{"formula": "Zr6N2O", "sg": "Pnnm", "case": "(001) surface, 19.5 Å film", "xc": "LDA", "work function [eV]": 3.26}
{"formula": "tetragonal CHf2N2Nb(100) surface", "sg": "I4mm", "case": "thickness t = 9.5 Å", "xc": "PBEsol", "work function [eV]": 3.45}
{"formula": "PtTe6V2", "case": "As replacing Te (next to 1 Pt and 2 V) in a sheet, sublattice concentration 1/18", "xc": "PBEsol", "work function [eV]": 4.79}
{"formula": "hcp aluminum(10-11) surface", "case": "thickness t = 19.6 Å", "experimental value": "Al (Fm-3m): work function = 4.24 eV (298 K, contact potential difference)", "xc": "TASK", "work function [eV]": 3.97}
{"formula": "tetragonal Ga2LaPdRh(100) surface", "sg": "P4/nmm", "case": "thickness t = 4.3 Å", "xc": "PBEsol", "work function [eV]": 2.86}
{"formula": "tetragonal MgZnZr4(110) surface", "sg": "P4/mmm", "case": "thickness t = 8.9 Å", "xc": "SCAN+rVV10", "work function [eV]": 3.91}
{"formula": "cubic AlCuHfIr(110) surface", "sg": "F-43m", "case": "thickness t = 11.0 Å", "xc": "LDA", "work function [eV]": 4.38}
{"formula": "CuIr", "case": "(100) thin film, slab thickness ca. 11 Å, Miller indices {111} in the underlying cubic lattice, Pt substitution at the outermost Cu positions", "xc": "HISS", "work function [eV]": 5.54}
{"formula": "orthorhombic Mg5Sn2(110) surface", "sg": "Ibam", "case": "thickness t = 13.1 Å", "xc": "HSE06", "remark": "doubtful", "work function [eV]": 3.53}
{"formula": "IrPd2Sn4", "case": "(10-11) thin film, thickness ≈ 11 Å, indices referred to the ordered cell, Ga substituted for the outermost Sn", "xc": "PBEsol", "work function [eV]": 4.44}
{"formula": "tetragonal MgRh3V2(101) surface", "sg": "P4/mmm", "case": "thickness t = 10.9 Å", "xc": "optB88-vdW", "work function [eV]": 4.47}
{"formula": "rhombohedral cadmium cyanamide (CdCN2)", "sg": "R-3m", "case": "(10-10) surface, thickness t = 5.1 Å", "xc": "r²SCAN+D3(BJ)", "work function [eV]": 4.80}
{"formula": "tetragonal Al5Rh4Ru(110) surface", "sg": "P4/mmm", "case": "thickness t = 8.4 Å", "xc": "BEEF-vdW", "work function [eV]": 4.96}
{"formula": "PtNb2S6", "sg": "C2/m", "case": "sheet, 2 layers", "xc": "r²SCAN+D3(BJ)", "remark": "doubtful", "work function [eV]": 5.70}
{"formula": "Au4CuGa", "case": "(010) thin film, thickness ≈ 11 Å, indexed as {001} in the underlying tetragonal cell, Pt substituted for the outermost Au", "xc": "r2SCAN", "remark": "doubtful", "work function [eV]": 5.51}
{"formula": "AuGa", "case": "(10-10) thin film, ~10 Å thick, outermost Ga replaced by Pb", "xc": "r2SCAN", "work function [eV]": 3.76}
{"formula": "Pt6Ni5P", "sg": "Immm", "case": "(001) surface, 5.7 Å film", "xc": "r2SCAN", "work function [eV]": 5.11}
{"formula": "MgNiO3", "sg": "Pnma", "case": "(001) surface, 7.3 Å film", "xc": "LDA", "work function [eV]": 6.35}
{"formula": "S4SnW", "case": "Cr replacing Sn in a sheet, sublattice concentration 1/6", "xc": "HSE06", "work function [eV]": 6.08}
{"formula": "HfPtSi", "sg": "P21/m", "case": "(010) surface, 3.9 Å film", "xc": "PBEsol", "work function [eV]": 4.50}
{"formula": "orthorhombic C2GeSi3(100) surface", "sg": "Pmn21", "case": "thickness t = 4.7 Å", "xc": "LDA", "work function [eV]": 4.91}
{"formula": "tetragonal NbTa4(001) surface", "sg": "I4/m", "case": "thickness t = 6.6 Å", "xc": "HSE06", "work function [eV]": 3.80}
{"formula": "orthorhombic GeIr6Zn5(010) surface", "sg": "Cmmm", "case": "thickness t = 19.1 Å", "xc": "r²SCAN+SOC", "work function [eV]": 4.95}
{"formula": "orthorhombic Ir5Pt(010) surface", "sg": "Cmmm", "case": "thickness t = 17.3 Å", "xc": "HSEsol", "work function [eV]": 5.93}